formula; case; functional; remark; per-cell infrared absorption intensity for light polarized normal to the surface [km/mol]
(101)-oriented alpha-cristobalite SiO₂ with 4.9 Q3 Si-OH surface sites per nm²; "band of the O-H stretch of weakly hydrogen-bonded OH bonded to Si (the higher in wavenumber of 2 such; 2 modes per cell) at the reacting site before the step O-SiMe3* + SiCl4 → O-SiCl3* + SiMe3Cl (earlier: SiMe3(NMe2) binds at O-H and loses NMe2 as HNMe2), lateral cell size 1.6 nm²"; r2SCAN+rVV10; not checked against measurements; 2.1